Computed values

1. Ti₄WMn₅ (space group P4/mmm, #123): optPBE-vdW (remark: doubtful: it includes the strain energy of another functional's geometry) ΔH_f -0.3 eV/atom
2. Ni5AgIn9 (space group P31m): r²SCAN+rVV10 ΔH_f -0.2 eV/atom